First-principles data

vdW-DF-C09 run on tetragonal Ru2Cu [I4/mmm] finished: atomic volume = 13.0 Å^3/atom
rev-vdW-DF2 run on monoclinic Ba2Sr2AsSe2I [P2/m] finished: formation energy from the elements = -1.81 eV atom⁻¹
SCAN run on VPd3 [Pm-3m] finished: net magnetization = 0.34 μB/atom
optB86b-vdW run on rhombohedral Hg2Zn3S2Se3 [R3m] (remark: doubtful: it includes the strain energy of another functional's geometry) finished: formation energy from the elements = -0.48 eV atom⁻¹